Calculated properties

| Crystal | Space group | Case | Theory | Remark | Result |
|---|---|---|---|---|---|
| clean W(110) | - | Si atom (in C5H13O2Si; bonded to 2 O and C, and to W of the surface) of reacted Si(nPr)(OMe)3 (split into C5H13O2Si (on W) and CH3O (on W)), surface concentration Γ = 0.67 nm⁻² | PBEsol ΔSCF on r²SCAN+rVV10 geometries | not checked against measurements; other products may be lower | core-level Si 2p3/2 binding-energy shift (relative to Si bonded to 3 O and C in gaseous Si(nPr)(OMe)3, after adding the adsorbate-free surface's work function) -1.28 eV |
| clean TiN(100) slab | - | surface Ti atom (bonded to 5 N, and to O of the adsorbate; 0.1 Å below the adsorbate-free surface's top heavy atom) beside intact adsorbed COS, surface concentration Γ = 0.86 nm⁻² | PBEsol ΔSCF on r²SCAN+rVV10 geometries | its lab check passed, but had no case like this; its calibration, in a metal, may not carry over | core-level Ti 2p3/2 binding energy (from the Fermi level, calibrated to one measured line) 454.93 eV |
| wurtzite GaN | P63mc | Li on Ga's site next to Zn on Ga's site, charge -1, spin 1, about Cs symmetry, nucleus: N with 3 Ga at 1.95 Å and 1 Li at 2.28 Å, with the most spin | DD-PBE0 on HSE06 geometries | - | isotropic ¹⁴N hyperfine coupling a 11.7 MHz; axial ¹⁴N hyperfine coupling b (A∥ = a + 2b) 17.1 MHz; quadrupole coupling eQVzz/h of ¹⁴N 4.02 MHz; net spin on the atom (in its Voronoi cell) 0.731 electrons |
| ferroelectric LiTaO3 | R3c | Ba on Ta's site, in the growth that favours it most, with chemical potentials relative to the elements of -5.92 eV for Ba and -8.51 eV for Ta | r²SCAN with HSE06 band edges | not converged with the cell's size; not checked against measurements | formation energy with Fermi level in mid gap 4.79 eV |
| alpha-quartz GeO2 | P3121 | Pt on Ge's site | DFT-r2SCAN | the spin is unsure | local moment on the Pt atom (charge 0, in its PAW sphere) 0.96 μB; local moment on the Pt atom (charge -1, in its PAW sphere) 0.56 μB; local moment on the Pt atom (charge -3, in its PAW sphere) 0.60 μB |
| low-density a-InGaZnO4 (ρ = 5.24 g/cm³) | - | O atom (neighbours Ga at 1.86 Å (which has 3 O), Zn at 1.99 Å (4 O), In at 2.09 Å (5 O); 2.78 Å from the defect) at an O vacancy (charge 0; the missing O was bonded to 2 Ga and 1 Zn; nearest metals Ga at 1.3 Å, Ga at 1.5 Å, Zn at 3.1 Å, Ga at 3.9 Å and In at 3.9 Å) | LAK with a full core hole on r²SCAN geometries | such values missed their lab check; a learned potential made the glass | shift of the onset of the O K-edge absorption (relative to the same atom without the defect) -0.43 eV; shift of the centroid of the O K-edge absorption (relative to the same atom without the defect) -0.08 eV |
| α-Ga2O3:Ta (R-3c) with Ta_Ga on 3.12% of Ga sites, 1.3×10²¹ cm⁻³ | - | periodic charge-neutral dopants, lattice of the undoped crystal from r2SCAN, site point group 1, no spin-orbit coupling | LAK on r²SCAN geometries | the same calculation in HSE06 missed its lab check; another form is close in energy, and other methods may prefer it | optical effective mass (undoped host with as many electrons in rigid bands) 0.438 m_e; unscreened plasma energy (undoped host with as many electrons in rigid bands) 2.02 eV |
| ordered Hf0.5Zr0.5O2 | Pc | Ga_Hf-La_Zr associate, polar orthorhombic phase, alternating Hf/Zr (001) layers, charge state -2 | DFT-r2SCAN | - | Bader charge of O (one atom 3.9 Å from the defect's centre) -1.33 e; Bader charge of O (one atom 4.1 Å from the defect's centre) -1.34 e; Bader charge of Zr (one atom 4.7 Å from the defect's centre) 2.67 e |